the reaction Ru(cymene)(tmm)* → Ru(cyclo[C(C(CH3)2)CHCHC(CH3)CHCH])(tmm)* + H* on Ru(0001) precovered with 5.0 H per nm², 1.59 nm² cell, cymene: p-cymene, tmm: trimethylenemethane by r²SCAN+rVV10//rev-vdW-DF2 (remark: the same calculation in rev-vdW-DF2 missed its lab check on clean surfaces' barriers; the search may have missed a lower arrangement of the layer) → reaction barrier measured from the adsorbed reactant 0.15 eV, TS energy shift, covered minus clean surface, gas-referenced 0.15 eV